r²SCAN run on Lu2CoGa3 (P-3m1) finished: occupation n_4s per Ga atom = 1.0, occupied Ga 4s band center relative to the Fermi level = -7.01 eV, occupation n_4p per Ga atom = 2.3, occupied Ga 4p band center relative to the Fermi level = -3.11 eV
r²SCAN+U run on ZnCoO3 (P-1) finished: electric field gradient Vzz at Zn = 2.77 ×10²¹ V/m², quadrupole asymmetry parameter for zinc = 0.54, Zn NQCC (absolute value) = 8.17 MHz, highest nuclear quadrupole resonance frequency of zinc = 2.33 MHz, electric field gradient Vzz at Co = -15.5 ×10²¹ V/m², quadrupole asymmetry parameter for cobalt = 0.04
r²SCAN+U run on cubic Ni3B7O13Cl finished: mass density = 3.82 g cm⁻³
r²SCAN+rVV10 run on PtIn2Bi2Se2 (C2/m) finished: mean interband ε″ (800–2500 nm) = 15
r²SCAN run on NiGaSi (F-43m) finished: interband ε2 at 3 eV = 27, interband ε2 at 5 eV = 11
r²SCAN+rVV10 shifted to the HSE06 gap run on Au3NbTe4 (P-43m) finished: direct absorption coefficient at 589 nm = 24 per μm, maximum theoretical PV efficiency for a 0.5-micrometer-thick absorber (direct absorption only) = 19.6 %
r²SCAN run on Ba2MgCu3As4 (P-4m2) finished: occupation n_5p per Ba atom = 6.0, occupied Ba 5p band center relative to the Fermi level = -13.46 eV, occupation n_3d per Cu atom = 9.8, occupied Cu 3d band center relative to the Fermi level = -2.83 eV, occupation n_4s per As atom = 1.8, occupied As 4s band center relative to the Fermi level = -10.82 eV
r²SCAN+rVV10 run on BC9N2Br2Cl5F2 (P-1) finished: electron band mass = 8.80 m_0